Simulation summary

CaB2C2 [I4/mcm], (100) surface, 10.7 Å film
functional: hybrid DFT (HSE06)
mean NN distance: 1.706 angstrom
film thickness (nucleus to nucleus): 9.633 angstrom
minimum interatomic distance: 1.411 angstrom

orthorhombic Sc2S2Te [Immm], (010) face, d_slab = 5.1 Å
functional: hybrid DFT (HSE06)
mean NN distance: 2.536 angstrom
film thickness (nucleus to nucleus): 3.294 angstrom
minimum interatomic distance: 2.432 angstrom

tetragonal RbNa2NiO2 [I4/mmm], (100) face, d_slab = 6.9 Å
functional: DFT (r2SCAN)
mean NN distance: 2.154 angstrom
film thickness (nucleus to nucleus): 4.872 angstrom
minimum interatomic distance: 1.757 angstrom

orthorhombic Co2Pd6Ni [Fmmm], (100) face, d_slab = 3.8 Å
functional: DFT-PBEsol
mean NN distance: 2.428 angstrom
film thickness (nucleus to nucleus): 1.952 angstrom
minimum interatomic distance: 2.360 angstrom

rhombohedral InAlSb2 [R3m], (11-20) face, d_slab = 4.5 Å
functional: DFT (r2SCAN)
mean NN distance: 2.673 angstrom
film thickness (nucleus to nucleus): 3.033 angstrom
minimum interatomic distance: 2.622 angstrom

tetragonal Ca4AlSn3 [I4/mcm], (101) face, d_slab = 13.3 Å
functional: DFT (r2SCAN)
mean NN distance: 3.015 angstrom
film thickness (nucleus to nucleus): 11.91 angstrom
minimum interatomic distance: 2.652 angstrom

tetragonal Sc2Pt2In [P4/mbm], (100) face, d_slab = 11.3 Å
functional: DFT (r2SCAN)
mean NN distance: 2.730 angstrom
film thickness (nucleus to nucleus): 9.703 angstrom
minimum interatomic distance: 2.656 angstrom

monoclinic GeSiC [Cm], (010) face, d_slab = 9.9 Å
functional: DFT (r2SCAN)
mean NN distance: 1.794 angstrom
minimum interatomic distance: 1.378 angstrom

monoclinic TaW5 [C2/m], (100) face, d_slab = 14.3 Å
functional: DFT (r2SCAN)
mean NN distance: 2.694 angstrom
film thickness (nucleus to nucleus): 12.59 angstrom
minimum interatomic distance: 2.575 angstrom

Eu2PBr [R-3m], (11-20) surface, 6.3 Å film
functional: DFT-PBEsol
mean NN distance: 2.880 angstrom
film thickness (nucleus to nucleus): 4.154 angstrom
minimum interatomic distance: 2.799 angstrom

orthorhombic NiSeO3 [Pnma], (100) face, d_slab = 5.8 Å
functional: hybrid DFT (HSE06)
remark: not the ground state
mean NN distance: 1.766 angstrom
film thickness (nucleus to nucleus): 4.848 angstrom
minimum interatomic distance: 1.695 angstrom

tetragonal Pd7ZnSb2As2 [I4/mmm], (001) face, d_slab = 14.9 Å
functional: DFT-PBEsol
mean NN distance: 2.526 angstrom
film thickness (nucleus to nucleus): 12.77 angstrom
minimum interatomic distance: 2.399 angstrom

monoclinic ScBi3Se6 [P21/m], (010) face, d_slab = 8.0 Å
functional: DFT-PBEsol
mean NN distance: 2.691 angstrom
film thickness (nucleus to nucleus): 6.778 angstrom
minimum interatomic distance: 2.548 angstrom

orthorhombic CdSn7O8 [Pmm2], ultrathin sheet, 2L
functional: r²SCAN+rVV10
mean NN distance: 2.167 angstrom
out-of-plane distance between the outermost atoms: 7.107 angstrom
mean layer spacing: 4.763 angstrom

tetragonal In2AsSb [I-42d], (110) face, d_slab = 6.7 Å
functional: DFT (r2SCAN)
mean NN distance: 2.682 angstrom
film thickness (nucleus to nucleus): 5.183 angstrom
minimum interatomic distance: 2.610 angstrom

InAlSe2 [Cc], (010) surface, 13.0 Å film
functional: DFT-PBEsol
mean NN distance: 2.480 angstrom
film thickness (nucleus to nucleus): 11.73 angstrom
minimum interatomic distance: 2.301 angstrom

tetragonal Hf2Sb [I4/mmm], (001) face, d_slab = 18.9 Å
functional: DFT (r2SCAN)
mean NN distance: 3.011 angstrom
film thickness (nucleus to nucleus): 17.21 angstrom
minimum interatomic distance: 2.979 angstrom

orthorhombic SrO2 [Immm], (100) face, d_slab = 6.3 Å
functional: hybrid DFT (HSE06)
mean NN distance: 1.818 angstrom
film thickness (nucleus to nucleus): 4.107 angstrom
minimum interatomic distance: 1.463 angstrom

Hf4VN4 [I4/m], (100) surface, 13.8 Å film
functional: DFT-PBEsol
mean NN distance: 2.115 angstrom
film thickness (nucleus to nucleus): 13.22 angstrom
minimum interatomic distance: 1.926 angstrom

rhombohedral HfPd3 [R-3m], (0001) face, d_slab = 18.3 Å
functional: DFT (r2SCAN)
mean NN distance: 2.746 angstrom
film thickness (nucleus to nucleus): 16.14 angstrom

Co, (0001) slab, ca. 15 Å thick, outermost cobalt exchanged for nickel
functional: DFT-PBEsol
mean NN distance: 2.302 angstrom
out-of-plane distance between the outermost atoms: 13.28 angstrom
first-neighbor distance from a substitutional site to the film's host atoms: 2.377 angstrom

RuO2 [P42/mnm], (100) surface, 8.9 Å film
functional: DFT-PBEsol
mean NN distance: 1.911 angstrom
film thickness (nucleus to nucleus): 8.635 angstrom
minimum interatomic distance: 1.890 angstrom

LaAgCu [C2/m], (100) surface, 8.1 Å film
functional: DFT (r2SCAN)
mean NN distance: 2.659 angstrom
film thickness (nucleus to nucleus): 7.060 angstrom
minimum interatomic distance: 2.450 angstrom

orthorhombic Y2Ni2Sn [Immm], (010) face, d_slab = 11.1 Å
functional: DFT (r2SCAN)
mean NN distance: 2.611 angstrom
film thickness (nucleus to nucleus): 10.22 angstrom
minimum interatomic distance: 2.196 angstrom

Nb2W4Mo3 [P-3m1], (0001) surface, 8.2 Å film
functional: DFT (r2SCAN)
mean NN distance: 2.606 angstrom
film thickness (nucleus to nucleus): 6.832 angstrom
minimum interatomic distance: 2.491 angstrom

tetragonal LaNiAs2 [P4/nmm], (100) face, d_slab = 5.9 Å
functional: DFT (r2SCAN)
mean NN distance: 2.597 angstrom
film thickness (nucleus to nucleus): 4.175 angstrom
minimum interatomic distance: 2.257 angstrom

tetragonal Ti3SnC [P4/mbm], (100) face, d_slab = 11.8 Å
functional: DFT (r2SCAN)
mean NN distance: 2.216 angstrom
film thickness (nucleus to nucleus): 11.20 angstrom
minimum interatomic distance: 1.903 angstrom

tetragonal MoPt4 [I4/m], (100) face, d_slab = 15.5 Å
functional: DFT (r2SCAN)
mean NN distance: 2.690 angstrom
film thickness (nucleus to nucleus): 14.68 angstrom
minimum interatomic distance: 2.632 angstrom

Rb2MgClBr3 [Immm], (100) surface, 5.0 Å film
functional: hybrid DFT (HSE06)
mean NN distance: 2.791 angstrom
film thickness (nucleus to nucleus): 3.412 angstrom
minimum interatomic distance: 2.374 angstrom

FeCo4Ge, (100) slab, ~15 Å thick, indexed on the ordered crystal's axes, outermost Co replaced by Pt
functional: DFT-PBEsol
mean NN distance: 2.454 angstrom
out-of-plane distance between the outermost atoms: 13.97 angstrom
first-neighbor distance from a substitutional site to the film's host atoms: 2.532 angstrom

RuSn2 [I4/mcm], (100) surface, 15.9 Å film
functional: DFT (r2SCAN)
mean NN distance: 2.712 angstrom
film thickness (nucleus to nucleus): 14.95 angstrom
minimum interatomic distance: 2.620 angstrom

orthorhombic BiInS3 [Pnma], (001) face, d_slab = 19.5 Å
functional: hybrid DFT (HSE06)
mean NN distance: 2.565 angstrom
film thickness (nucleus to nucleus): 18.75 angstrom
minimum interatomic distance: 2.519 angstrom